r²SCAN run on K₃GaF₆ (potassium hexafluorogallate) (space group R-3, no. 148) finished: average electron effective mass = 0.56 m_e
r2SCAN+rVV10 run on silver copper aluminum telluride (AgCuAl₂Te₄) (space group I-4, no. 82) finished: average electron effective mass = 0.16 m_e
r²SCAN run on CuCdGaS3 (space group Cm) finished: average electron effective mass = 0.16 m_e
r2SCAN+rVV10 run on C12H11CuIN3S2 (space group P-1) finished: average electron effective mass = 9.40 m_e
r²SCAN run on ordered Rb₀.₅Li₀.₅PO₃ (space group Fdd2, no. 43) finished: average electron effective mass = 0.54 m_e
r2SCAN+rVV10 run on Au1 Cl2 S2 Se4 (space group P-1, no. 2) finished: average electron effective mass = 3.30 m_e
r²SCAN run on strontium scandium sulfide (SrSc₂S₄) (space group Pnma, no. 62) finished: average electron effective mass = 0.67 m_e
r2SCAN+rVV10 run on C14H13BrN2O2S (space group P-1) finished: average electron effective mass = 7.70 m_e
r²SCAN run on Hg1 O6 Pt1 Te1 (space group P-31c, no. 163) finished: average electron effective mass = 0.32 m_e
r2SCAN+rVV10 run on TlSrSeI (space group R3m) finished: average electron effective mass = 1.80 m_e
r2SCAN+rVV10 run on K2NaAsCl6 (space group R-3) finished: average electron effective mass = 0.89 m_e
r²SCAN run on zinc nickel selenide (Zn₄NiSe₅) (space group P1, no. 1) finished: average electron effective mass = 2.80 m_e
r2SCAN+rVV10 run on C₂₅H₃₄O₃ (space group P1, no. 1) finished: average electron effective mass = 27.00 m_e
r2SCAN+rVV10 run on C₇H₁₀CuF₆NS₂ (space group C2/c, no. 15) finished: average electron effective mass = 8.20 m_e
r2SCAN+rVV10 run on C₁₆H₁₄N₂O₄ (space group P-1, no. 2) finished: average electron effective mass = 1.80 m_e
r²SCAN run on ZnSe3O9 (space group Cc) finished: average electron effective mass = 1.80 m_e
r2SCAN+rVV10 run on Br5 Ge1 K2 Li1 (space group Cmc2₁, no. 36) finished: average electron effective mass = 0.68 m_e
r²SCAN run on francium copper zirconium fluoride (Fr₂Cu₃ZrF₁₂) (space group R-3m, no. 166) finished: average electron effective mass = 3.50 m_e
r²SCAN run on F1 Li2 N2 Ta1 (space group Pmmn, no. 59) finished: average electron effective mass = 0.69 m_e
r²SCAN run on Ra3CdGe2O8 (space group P-3m1) finished: average electron effective mass = 0.33 m_e
r2SCAN+rVV10 run on Rb2TbHoTe4 (space group P2/m) finished: average electron effective mass = 0.49 m_e
r²SCAN run on Cr1 O6 Pb1 Te1 (space group C2, no. 5) finished: average electron effective mass = 7.90 m_e
r2SCAN+rVV10 run on Ag1 Ga1 S1 Te1 (space group Cc, no. 9) finished: average electron effective mass = 0.14 m_e
r²SCAN run on In1 La1 O1 Se2 (space group P4/nmm, no. 129) finished: average electron effective mass = 1.10 m_e
r2SCAN+rVV10 run on strontium praseodymium selenide (SrPr₂Se₄) (space group I-42d, no. 122) finished: average electron effective mass = 0.60 m_e
r2SCAN+rVV10 run on CsAgB2Cl8 (space group P-3) finished: average electron effective mass = 1.10 m_e
r²SCAN run on Ca1 Cu1 Ga1 La1 O5 (space group Cm, no. 8) finished: average electron effective mass = 1.50 m_e
r²SCAN run on ordered KHg₀.₅Cd₀.₅F₃ (space group P2₁/c, no. 14) finished: average electron effective mass = 0.54 m_e
r2SCAN+rVV10 run on LiPdPaS3 (space group Cmcm) finished: average electron effective mass = 9.80 m_e
r2SCAN+U run on Ni1 O13 Te6 (space group R-3, no. 148) finished: average electron effective mass = 5.20 m_e
r2SCAN+U run on calcium titanium tungsten oxide (Ca₂TiWO₆) (space group P-1, no. 2) finished: average electron effective mass = 0.76 m_e
r2SCAN+rVV10 run on cesium strontium bismuth arsenide (Cs₂Sr₂BiAs) (space group P4mm, no. 99) finished: average electron effective mass = 0.22 m_e